pristine W(110), butyl(dimethylamino)dimethylsilane adsorbed, surface cell area 1.13 nm² by optB88-vdW//r²SCAN+rVV10 (remark: not checked against measurements; crowded by its periodic images) → energy of molecular adsorption, with negative values meaning bound -1.49 eV
amorphous GaZnO_x (Ga/Zn = 1/5), H atom (neighbours Ga at 1.66 Å (which has 3 O), Zn at 1.71 Å (3 O); nearest O at 2.68 and 2.71 Å) at an O vacancy holding two H (charge 0; as two H on metals; the missing O was bonded to 2 Ga and 1 Zn; nearest metals Ga at 1.7 Å, Zn at 1.9 Å, Ga at 2.9 Å, Zn at 3.4 Å and Zn at 3.6 Å) by LAK on r²SCAN geometries (remark: such values missed their lab check, which had only other elements; a learned potential made the glass; includes a lasting rearrangement of the glass) → electric quadrupole coupling constant C_Q of the ²H nucleus 0.060 MHz, asymmetry parameter of the nuclear quadrupole interaction 0.61
pair of neutral S and Ag atoms in vacuum, lowest-energy state found, with respect to the isolated atoms by scalar-relativistic r²SCAN (remark: not checked against measurements) → E_int at R = 0.6 Å 793.5 eV, E_int at R = 0.7 Å 483.1 eV, E_int at R = 0.8 Å 289.9 eV, E_int at R = 0.9 Å 173.5 eV, E_int at R = 1 Å 105.9 eV, E_int at R = 1.1 Å 66.02 eV
gas-phase dissociation SiMe(NCO)⁺ → Si(NCO) + CH3⁺ by ωB97M-V//ωB97X-D3(BJ) (remark: not checked against measurements) → reaction energy for dissociation at 0 K 4.62 eV
trigonal Pd2Al3 in P-3m1, D513 structure, in tension along [0001], other stresses relaxed by PBEsol → true tensile stress at 1% strain 2.23 GPa, true tensile stress at 2.5% strain 5.25 GPa, true tensile stress at 5% strain 9.03 GPa, true tensile stress at 7.5% strain 11.7 GPa, true tensile stress at 10% strain 13.6 GPa, true tensile stress at 12.5% strain 14.9 GPa
monoclinic (P21/c) ZrO2 with Be on 3.12% of the cation sites and compensating vacancies on 1.56% of the O sites, clamped to the polar phase's (111) plane at 0% biaxial strain, in its own lowest orientation, one quasi-random Zr31BeO63 cell by r²SCAN+rVV10 (remark: not checked against measurements; the monoclinic phase is strongly distorted) → mean static dielectric constant at fixed strain 28.0, ε_zz(0) at fixed strain, z along the film normal, long axis ≈55° and twofold axis ≈55° from z, z within its acute angle 25.0, ⟨ε_∞⟩ 4.82, minimum principal value of the static relative permittivity tensor at fixed strain 18.2, middle principal static relative permittivity at fixed strain 25.8, highest principal static relative permittivity at constant strain 40.0
4H-SiC in P6_3mc, Mg_Si–C_i, 4H polytype, charge 0, C1 symmetry, local vibrational mode: the highest of 2, mainly a stretch of C-C by PBEsol at r²SCAN's lattice (remark: the structure may be metastable in r2SCAN) → harmonic vibrational wavenumber 1887 cm^-1
gaseous RhI3⁻, quartet, anion of: rhodium triiodide by PBE0-D3(BJ)//ωB97X-D3(BJ) (remark: a ground state's spin is unsure) → ΔE_elec (doublet − quartet) 0.13 eV
gas-phase reaction MnCp(CO)2(NMe3) → MnCp(CO)2 + NMe3 by a collision-limit estimate on ωB97M-V//PBE0-D3(BJ) (remark: not checked against measurements; unsure, as CCSD(T) disagrees; a ground state's spin is unsure) → log10 of the upper-bound first-order rate constant (s⁻¹) in the high-pressure limit at 200 °C 8.6, log10 of the upper-bound first-order rate constant (s⁻¹) in the high-pressure limit at 300 °C 10.7, log10 of the upper-bound first-order rate constant (s⁻¹) in the high-pressure limit at 400 °C 12.1
gas-phase abstraction Si(CH3)3(N(CH3)2) + CH3 → Si(CH3)3(N(CH2)(CH3)) + CH4 by PBE0-D3(BJ)//ωB97X-D3(BJ) → molar reaction enthalpy Δ_rH at T = 298 K -61.7 kJ mol⁻¹
Si(OH)F2-OH(aq), initial state, bond at the dash not yet attacked by B3LYP-D4/C-PCM → length of the Si–O bond to the leaving group 1.606 Å
surface-fluorinated β-Ga2O3(010), 11.6 F nm⁻², ligand transfer F* + AlCl(CH3)2 → Cl* + AlF(CH3)2, which hands Cl to a top Ga atom (originally bonded to 3 F and 2 O; already with 2 Cl in place of as many F), 1.37 nm² supercell by RPBE//r²SCAN+rVV10 (remark: r2SCAN+rVV10 missed its lab check on barriers; a higher saddle may lie on the way; other bonds change too; the ligand ends on another atom; the surface is metastable, as it has a lower form) → effective barrier including desorption, defined as the largest rise from any state to a later state 1.08 eV
amorphous phase of Al2SiO5, reaction Si-O + NH3 → Si-NH2 + H-O of one molecule with one Si-O bond, single site picked for low TS energy, d(Si–O) = 1.57 Å, attacked Si coordination 4 O, leaving O coordination 1 Si + 1 Al, ∠Si–O–Al = 147° by r²SCAN on r²SCAN+rVV10 geometries (remark: the same calculation in r2SCAN+rVV10 missed its lab check on reaction energies; a learned potential made the glass; other bonds change too; the search is unsure in glasses with a metal; the attacked bond doesn't fully break) → energy of the product minus that of the free molecule plus the empty glass 0.40 eV
an extra Sc atom in amorphous SiO2, Fermi level at mid-gap by DD-PBE0 on r²SCAN geometries (remark: not checked against measurements; a learned potential made the glass) → energetically favored charge state 1 e
As-substituted 2H-MoSe2 (P63/mmc, 2.08% of Se replaced, N_As = 6.7×10²⁰ cm⁻³), layered bulk crystal, periodic neutral dopants, pristine r2SCAN+rVV10 cell, no SOC by LAK on r²SCAN+rVV10 geometries (remark: the same calculation in HSE06 missed its lab check; the sampled k-points may miss some valleys) → hole conductivity effective mass 1.03 m₀, unscreened free-carrier plasma energy 0.949 eV
gaseous ZnEt(vinyl)⁻, doublet, anion of: ethyl(vinyl)zinc by ωB97X-D3(BJ) (remark: the ion is at best metastable) → minimum Zn–C distance between central atom and ligand 2.017 Å, longest center-to-ligand Zn–C distance 2.027 Å, bond angle ∠(C–Zn–C) 131 degrees